Simulation summary

cubic niobium(III) nitride (space group Fm$\bar{3}$m), compression ∥ [110], all other σ$_{ij}$ = 0
functional: r2SCAN
remark: not checked against measurements; in r2SCAN the structure is unstable, or nearly so, even before it's strained; earlier instabilities weren't tested
first-peak true compressive stress of the perfect crystal: 15.1 GPa
compressive engineering strain at peak stress: 6 %
ideal strength normalized by Young's modulus: 0.068

monoclinic gallium sesquioxide (space group C2/m), β-gallia structure, lattice parameters b < c < a, monoclinic angle 104°, compressed in the [001] direction with transverse and shear stresses relaxed
functional: RPBE
remark: not checked against measurements; in r2SCAN an instability sets in before the peak; the crystal gives way abruptly
first-peak true compressive stress of the perfect crystal: 74.2 GPa
compressive engineering strain at peak stress: 24 %